Simulation summary

- ferric oxide (Fe$_2$O$_3$) (R-3c, No. 167), Ge$_\text{Fe}$, 1 in 16: mBEEF degree of spin polarisation around E$_F$ -96.30 %, net spin magnetic moment per cell 70 μB, maximum site-projected spin moment 4.154 μB
- AgCu5 (Cmmm), Pd substituting for Cu (site 2 of 3), 1 in 30: r2SCAN+rVV10 density of states within about 0.4 eV of the Fermi energy 0.282 states/eV per atom
- ordered Mg$_{0.5}$Hg$_{0.25}$Zn$_{0.25}$S (P3m1, No. 156): LDA calculated largest gap near E$_F$ 0.994 eV, calculated HOMO-LUMO gap 0.994 eV
- Cu2P (Fm-3m): MACE-MPA-0 (machine-learned potential) ΔE$_f$ -0.1 eV per atom